Formula & Symmetry & Case & Theory & Remark & Surface energy [J/m2] \\
\hline
Nd2Ag2InSn & P3m1 & (10-12)-oriented surface & r2SCAN+rVV10 & - & 1.08 \\
NbCuGa & Amm2 & (111)-oriented surface & r²SCAN & - & 2.11 \\
ScZr2Ga2 & P4/mbm & (201)-oriented surface & r²SCAN & - & 1.70 \\
Ni2Mn3O8 & C2/m & (100)-oriented surface & r2SCAN+U & - & 0.71 \\
HoNiGa2 & Cmcm & (112)-oriented surface, no spin & r²SCAN & - & 1.44 \\
La4Pb3 & I-43d & (211)-oriented surface & GGA-PBEsol & - & 0.95 \\
Ta4Os & R-3m & (11-20) surface & r²SCAN & - & 2.81 \\
K2MgSnS4 & I-4 & (301)-oriented surface & r²SCAN & perhaps lowered by a distortion & 0.45 \\
Al2Te2Se & Imm2 & (100)-oriented surface & r2SCAN+rVV10 & - & 0.51 \\
hexagonal BiPO4 & P3121 & (21-30)-oriented surface & r2SCAN+rVV10 & - & 0.75 \\
Tl2MnCl4 & P21/m & (10-4)-oriented surface & r2SCAN+rVV10 & - & 0.24 \\
BiInS2 & R-3m & (0001)-oriented surface & r2SCAN+rVV10 & - & 0.28 \\
L12 Pt3Cd & - & (221)-oriented surface & r²SCAN & - & 1.50 \\
Hf2Zn & I4/mmm & (101)-oriented surface & r²SCAN & - & 2.09 \\
Fe3CoAl4 & P4/mmm & (110)-oriented surface & r²SCAN & - & 2.18 \\
W3Si4 & I4/mmm & (103)-oriented surface & DFT-LDA & - & 2.82 \\
YInO3 & P63cm & (10-10)-oriented surface & r2SCAN+rVV10 & - & 1.41 \\
CsCu4Se3 & P4/mmm & (001)-oriented surface & r²SCAN & - & 0.30 \\
Ca2Mg12Pt7 & P-6 & (10-11) surface & r²SCAN & - & 1.09 \\
K2Dy4Cu4Se9 & C2/m & (001)-oriented surface & r²SCAN & - & 0.41 \\
Ti2Co5GaB2 & P4/mbm & (210)-oriented surface & r²SCAN & - & 2.70 \\
LaCuOS & P4/nmm & (103)-oriented surface & r²SCAN & - & 0.78 \\
CdIn2Se4 & I-42m & (101) surface & r2SCAN+rVV10 & - & 0.61 \\
antifluorite Rb2O & Fm-3m & (331)-oriented surface & r²SCAN & - & 0.26 \\
Sc2OsRh & Fm-3m & (211) surface & r2SCAN+rVV10 & - & 2.59 \\
PbZn31O16Se16 & C2 & (210)-oriented surface & r²SCAN & - & 0.50 \\
BaZr(AsO4)2 & C2/m & (001)-oriented surface & r²SCAN & - & 0.66 \\
PbB2Se4 & I422 & (201)-oriented surface & r²SCAN & - & 0.21 \\
Zn12SnGe5O24 & P1 & (001)-oriented surface & r²SCAN & - & 1.13 \\
Ba4Sn11IrO16 & P1 & (001)-oriented surface & r²SCAN & may be polar & 0.48 \\
Mg3Hg12WS16 & I-43m & (211)-oriented surface & r2SCAN+rVV10 & perhaps lowered by a distortion & 0.33 \\
FeCo6Ga3 & P21/m & (100)-oriented surface & r²SCAN & - & 1.95 \\